First-principles data

- Q³ α-cristobalite SiO$_{2}$(101) surface (4.9 SiOH nm⁻²), band of the Si-O stretch of OH bonded to Si (mixed with the motion of the slab's own bonds; the higher in wavenumber of 2 such; 2 modes per cell) at the reacting site after the step O-H* + SiMe2(NMe2)2 → O-SiMe(NMe2)2* + CH4, simulation cell of 1.6 nm²: rev-vdW-DF2 (remark: not checked against measurements; the product may have lower forms) infrared intensity I$_{⊥}$ (per cell, field perpendicular to the surface plane) 54 km/mol